Computed values

Al3PAs2 (space group P3m1), ε_biax = +1.6% in the (0001) plane; GFN1-xTB (tight binding); strain energy: 4.637 meV per atom; mean biaxial stress (tension positive): 2.105 GPa
PtS (space group P42/mmc), -0.8% biaxial strain in the (110) plane; optB86b-vdW; strain energy: 1.020 meV per atom; mean biaxial stress (tension positive): -1.066 GPa
1T-hafnium diselenide (space group P-3m1), applied [1-100]–[11-20] shear of +3.6%; rev-vdW-DF2; strain energy: 4.786 meV per atom; τ_shear: 1.716 GPa
GaAlN2 (space group I-42d), -2.25% biaxial strain in the (001) plane, other dimensions held; PET-OMat-S (machine-learned potential); strain energy: 15.12 meV per atom; mean biaxial stress (tension positive): -10.09 GPa